DFT results

PBEsol+SOC predicts that the point defect Al_Pb in alpha-plumbic oxide (Pbcn, No. 60) (1 in 8) has a net spin moment of the cell of 1.074 μB, a largest spin moment on one atom of 0.395 μB and a largest orbital moment on one atom, in size of 0.003 μB. DFT-HSE06 predicts that the point defect Bi_Sn in orthorhombic K₂CdSn (Cmcm, No. 63) (1 in 8) has a net spin moment of the cell of 1 μB and a largest spin moment on one atom of 0.029 μB. SCAN+rVV10 gives the point defect Mn_Hf in cubic trihafnium tetranitride (I-43d, No. 220) (4.17% Mn) (remark: doubtful: the moment doesn't fit the electron count, so bands are partly filled on this k-mesh) a net spin moment of the cell of 3.227 μB and a largest spin moment on one atom of 3.309 μB. r2SCAN+D3(BJ) predicts that Cl substituting for S in CsAcS2 (R-3m) (1 in 14) (remark: doubtful) has a net spin moment of the cell of 0.000 μB and a largest spin moment on one atom of 0.000 μB. mTASK gives a neutral Y interstitial in Y2ZrO5 (C2/c) (32-atom cell) a net spin moment of the cell of 1 μB and a largest spin moment on one atom of 0.400 μB. DFT-r2SCAN predicts that the point defect Nb_Cu in chalcopyrite copper aluminium ditelluride (1 in 8) has a net spin moment of the cell of 3.999 μB and a largest spin moment on one atom of 2.149 μB. DFT-PBEsol gives the point defect Mn_Sn in rock-salt tin monotelluride (1 in 16) a net spin moment of the cell of 5 μB and a largest spin moment on one atom of 4.339 μB. r2SCAN+rVV10 predicts that a neutral Pb vacancy (site 1 of 3) in Pb3Zr2TiO9 (P3m1) (30-atom cell) (remark: doubtful: the moment doesn't fit the electron count, so bands are partly filled on this k-mesh) has a net spin moment of the cell of 1.879 μB and a largest spin moment on one atom of 0.230 μB. MN15-L gives the point defect Sb_Te in monoclinic Ag₂Al₂Se₃Te (C2, No. 5) (1 in 4) a net spin moment of the cell of 1 μB and a largest spin moment on one atom of 0.234 μB. DFT-PBEsol predicts that the point defect Hᵢ⁰ in trigonal UV₂O₆ (P-31m, No. 162) (27-atom cell) has a net spin moment of the cell of 13 μB and a largest spin moment on one atom of 1.143 μB. r2SCAN+rVV10 gives the point defect Va_Tl⁰ in tetragonal Cs₂TlCl₅ (I4mm, No. 107) (32-atom cell) a net spin moment of the cell of 1 μB and a largest spin moment on one atom of 0.324 μB. r2SCAN+D3(BJ) gives a neutral O vacancy (site 5 of 5) in AgSe2O5 (P-1) (32-atom cell) a net spin moment of the cell of 0.000 μB and a largest spin moment on one atom of 0.289 μB. DFT-r2SCAN gives the point defect Va_N⁰ in cubic RhCo₃N (Pm-3m, No. 221) (40-atom cell) (remark: doubtful) a net spin moment of the cell of 52.84 μB. DFT-r2SCAN predicts that Bi substituting for Ge in Ag2CdGeS4 (Pmn21) (1 in 4) has a net spin moment of the cell of 1 μB and a largest spin moment on one atom of 0.172 μB. DD-r2SCANH gives a neutral Zn vacancy (site 4 of 6) in Zn8SSe7 (P1) (32-atom cell) (remark: doubtful) a net spin moment of the cell of 0.000 μB. DFT-PBEsol predicts that the point defect Ga_As⁰ in rhombohedral GaAl₄P₄As (R3m, No. 160) (70-atom cell) (remark: doubtful) has a net spin moment of the cell of 0.213 μB and a largest spin moment on one atom of 0.022 μB. DFT-r2SCAN gives the point defect Si_N⁰ (next to 1 Ge) in rhombohedral Sn₃GeSi₂N₈ (R3m, No. 160) (28-atom cell) (remark: doubtful) a net spin moment of the cell of 0.250 μB and a largest spin moment on one atom of 0.034 μB. r2SCAN+D3(BJ)-ATM predicts that the point defect Ge_O in delafossite copper indium oxide (1 in 26) has a net spin moment of the cell of 2 μB and a largest spin moment on one atom of 0.272 μB. HSE06+D3(BJ) predicts that the point defect Va_In⁰ (site 7 of 7) in trigonal In₇GaSe₈ (P3m1, No. 156) (48-atom cell) (remark: doubtful) has a net spin moment of the cell of 0.500 μB and a largest spin moment on one atom of 0.036 μB. DFT-PBEsol gives the point defect Mn_Fe in cubic Fr₃FeF₆ (Fm-3m, No. 225) (1 in 4) (remark: doubtful: the moment doesn't fit the electron count, so bands are partly filled on this k-mesh) a net spin moment of the cell of 18.74 μB and a largest spin moment on one atom of 4.022 μB. SCAN predicts that the point defect Pt_Ga (3-fold site) in tetragonal iron trigallide (P4₂/mnm, No. 136) (8.33% Pt) (remark: doubtful: the moment doesn't fit the electron count, so bands are partly filled on this k-mesh) has a net spin moment of the cell of 4.258 μB and a largest spin moment on one atom of 1.390 μB. r2SCAN+D3(BJ) gives the point defect Va_Se⁰ (site 1 of 5) in monoclinic HfZr₄Se₁₀ (C2/m, No. 12) (30-atom cell) (remark: doubtful: the moment doesn't fit the electron count, so bands are partly filled on this k-mesh) a net spin moment of the cell of 0.624 μB and a largest spin moment on one atom of 0.073 μB. DFT-PBEsol gives the point defect Va_F⁰ (next to 2 Ca, 8 F, 1 Na and 1 Y) in trigonal NaCaYF₆ (P3, No. 143) (27-atom cell) a net spin moment of the cell of 1 μB and a largest spin moment on one atom of 0.075 μB. MVS predicts that the point defect Va_Sb⁰ in double perovskite Cs₂NaSbCl₆ (40-atom cell) has a net spin moment of the cell of 1.01 μB and a largest spin moment on one atom of 0.250 μB.